Computed values

1. CsRbSr$_2$Bi$_2$ in P4mm, tetragonal: PET-MAD-S 1.6 (machine-learned potential) V/N 49.2 Å3/atom
2. MgSc2Hf in P4/mmm: DFT (LDA) (remark: without LO-TO splitting) highest optical phonon frequency at Γ 247 cm⁻¹
3. Cs$_5$AuO$_2$Se in P4/mmm, tetragonal: DFT-r2SCAN lowest optical phonon frequency at Γ (imaginary shown as negative) 26.77 cm⁻¹
4. Sn$_6$SiO$_8$ in F-43m, cubic: MS-B86bl formation enthalpy -1.44 eV per atom